Calculated properties

crystal  symmetry  functional  remark  Pugh's ductility index (B/G)  longitudinal sound velocity vL [km s⁻¹]  S-wave velocity VS [km s⁻¹]  mean sound speed [km s⁻¹]  TD [K]  glass limit of κ_lat [W m⁻¹ K⁻¹]
tetragonal RhTa2Ti  P4mm  r²SCAN  metallic, and in good metals electrons carry most of the heat  3.17  4.71  2.22  2.50  292  0.79
tetragonal AlZn2Zr3  P4/mmm  r²SCAN  metallic, and in good metals electrons carry most of the heat  2.86  4.98  2.43  2.73  307  0.78